First-principles data

[r2SCAN] AgScTe4 (P21/c): volumetric mass density = 6.17 g/cm^3, formation energy with respect to competing phases = 41 meV atom⁻¹, cohesive energy = 3.25 eV/atom, electronic density of states at the Fermi level N(E_F) = 0.15 per eV per atom